DFT results

We ran PBE+U on NbBiPb2O6 (space group P4/mmm) and found that its density of states at the Fermi level is 0.195 states/eV per atom.

When ordered GaP0.5As0.5 (space group R3m) is calculated with HSE06, the theoretical band gap is 1.6 eV. Measurements on GaP0.5As0.5 (alloy, F-43m) find a band gap of 2.05 eV.

When zinc telluride (space group P63mc) ((0001) in-plane biaxial strain of +1%) is calculated with PBEsol, the strain normal to the (0001) plane is -0.663 %.

When Ga3AlN2P2 (space group Cmm2) is calculated with PBEsol, the lattice constant a is 7.010 Å, the lattice constant b is 7.041 Å, the lattice constant c is 4.933 Å, the density is 4.448 g/cm³ and the mean distance to the nearest neighbour is 2.070 Å.

When CaMn2PAs (space group I4mm) is calculated with PW91 (remark: doubtful: it includes the strain energy of another functional's geometry), the formation energy is -0.7 eV per atom.

We ran HSE06 on a sheet of Ge2MoCrTe6 (in-plane uniaxial ε = +2%, ⊥ shortest lattice translation) and found that its largest spin moment on one atom is 3.389 μB.

When ScB3N4 (space group Imm2) (pressure: 3 GPa) is calculated with rVV10, the lattice constant a is 2.650 Å, the lattice constant b is 9.099 Å, the lattice constant c is 6.246 Å, the density is 2.942 g/cm³ and the mean distance to the nearest neighbour is 1.497 Å.

When Al2AuTi3Hf3 (space group Amm2) is calculated with MACE-MPA-0 (machine-learned potential), the formation energy is -0.2 eV per atom.

When Ge4N4OS (space group Cm) ((001) in-plane biaxial strain of -2%) is calculated with MACE-MPA-0 (machine-learned potential), the volume is 14 Å³ per atom.

When TaW2 (space group P-3m1) is calculated with EAM (force field), the volume is 16 Å³ per atom.

When Co2SrAs2 (space group I4/mmm) is calculated with r²SCAN, the magnetic moment is 0.2 μB per atom.

We ran MACE-MPA-0 (machine-learned potential) on PbMgCa2Ge2 (space group P-4m2) ((110)-plane biaxial strain: +2.4%, cell clamped out of plane) and found that its energy relative to the unstrained cell is 8.240 meV/atom and its mean in-plane stress, positive in tension is 1.802 GPa.